According to DFT-r2SCAN, Ag at the coincidence interface of Mo(110) with Si-terminated 3C-SiC(111) (substituting on the most open Mo site, one solute atom per 0.84 nm², matched at 6:5 surface cells, rotated by 19.5°, SiC strained by 2.3% and 0.2%) (remark: not checked against measurements; an idealized interface, with no sites tried inside the SiC) has a segregation energy ΔE_seg from a bulk Mo substitutional site (negative if bound) of -0.69 eV.
According to optB88-vdW//rev-vdW-DF2, the reaction SiH3N(CH3)2* → SiH2N(CH3)2* + H* on Co/Si-terminated CoSi(100) precovered with 4.3 PF3 per nm² (1.17 nm² cell) (remark: the same calculation in rev-vdW-DF2 missed its lab check on clean surfaces' barriers; an adsorbed state may be short-lived) has a barrier height from the adsorbed reactant to the transition state of 0.27 eV.
According to PBEsol on HSE06 geometries, Mn on Ga's site next to P on N's site in wurtzite GaN [P63mc] (charge +1, spin 3/2, about Cs symmetry, nucleus: Mn with 3 N at 1.88 to 1.89 Å and 1 P at 2.21 Å, part of the defect and with the most spin) (remark: transition-metal guests' couplings missed their lab check; the orbital term is left out, and may be large) has an isotropic ⁵⁵Mn HFC a_iso of -71.4 MHz and a ⁵⁵Mn anisotropic hyperfine coupling b (A∥ = a + 2b) of -8.81 MHz.
According to BEEF-vdW on rev-vdW-DF2 geometries, an ordered monolayer of the amine C4H11N (R-NH2 → RNH2*, R = butyl) on pristine Ag(111) (remark: this kind of calculation missed its lab check; at one density or more, not every molecule is bonded to the surface) has an energetically most favorable coverage on a per-molecule basis (out of 3.97, 4.63 and 5.56) of 5.56 molecules/nm².
According to harmonic transition-state theory on RPBE//rev-vdW-DF2, the reaction Ir(MeCp)(cod)* → Ir(cyclo[C(CH2)CHCHCHCH])(cod)* + H* on Ir(111) precovered with 3.7 NH per nm² (1.61 nm² cell, cod: 1,5-cyclooctadiene) (remark: the layer has a lower arrangement that the search missed; the search may have missed a lower arrangement of the layer; may be too fast, as any rise to the separated fragments isn't counted; the reactant is unbound in this method, so this means little) has a log10 of the rate constant of the forward reaction in s⁻¹ at 200 °C of -3.6, a log10 of the rate constant of the forward reaction in s⁻¹ at 300 °C of -0.8 and a log10 of the rate constant of the forward reaction in s⁻¹ at 400 °C of 1.2.
At the HISS level, O on C's site next to interstitial H in 4H-SiC [P63mc] (on the quasi-cubic site of C, net spin 1 μB at charge 0 and 0 μB at charge -1, in a metastable form at charge 0) (remark: this method missed its lab check) shows an E(-/0) - E_VBM of 3.42 eV and an E_CBM - E(-/0) of 0.26 eV.
According to r²SCAN+rVV10, an m-Hf0.5Zr0.5O2 (101) slab in vacuum (P21/c, 8 cation layers) (2 H2O adsorbed on each side of the slab per 41 Å² cell, alternating Hf and Zr cation planes) (remark: the same calculation in HSE06 missed its lab check; sensitive to the arrangement of H; the k-mesh can miss a band edge) has an ionization energy (IE) from the bulk VBM to the mean vacuum level of the two faces of 7.11 eV.
At the LAK on r²SCAN geometries level, an O atom (bonded to 1 In, 2 Ga and 1 Zn at 1.91 to 2.16 Å) in amorphous In-Ga-Zn oxide (In:Ga:Zn = 1:4:1) (defect-free, quenched sample 6) (remark: such values missed their lab check; a learned potential made the glass) shows a ¹⁷O quadrupolar coupling constant C_Q of -1.44 MHz.
At the DD-r²SCAN level, the V_O–Mg_Hf pair in monoclinic hafnium(IV) oxide (O site, CN = 3 (Hf), d_avg = 2.08 Å, M = 0 μB (q = 0), 1 μB (q = -1), metastable at q = 0) (remark: such values missed their lab check) shows a vertical emission energy for radiative electron capture at charge state 0 of 0.55 eV and a vertical electron photoionization energy of the defect in charge state -1 of 3.02 eV.
According to RPBE//r²SCAN+rVV10, the etch step (*O)3Si(OCH3) + HF(g) + H2O(g) → (*O)2SiF(OCH3) + *OH + H2O(g) (HF breaking the Si-O back bond, with H2O as the proton's relay) on hydroxylated α-cristobalite SiO2(101) (4.9 OH/nm², single silanols) (A_cell = 1.63 nm²) (remark: r2SCAN+rVV10 missed its lab check on barriers; the product is barely a minimum) has a ΔE‡_rev (adsorbed products → TS) of -0.03 eV.
According to RPBE-D3(0) on r²SCAN+rVV10 geometries, the system of one Br atom and a single unsupported 1H-WSe2 sheet without defects (at its landing spot on the sheet) has a total spin magnetic moment of 1 μ_B.
According to HSE06 on r²SCAN geometries, an O atom (bonded to 2 In and 2 Zn; 2.90 Å from the defect) at interstitial H (charge -1; as H on metal; nearest metals Zn at 1.7 Å, In at 2.1 Å, In at 3.0 Å, Zn at 3.3 Å and In at 3.9 Å) in amorphous In-Zn mixed oxide with a molar In-to-Zn ratio of 2:1 (remark: such values missed their lab check; a learned potential made the glass; usually not the lowest form at this charge) has a ¹⁷O quadrupolar coupling constant C_Q of 1.32 MHz.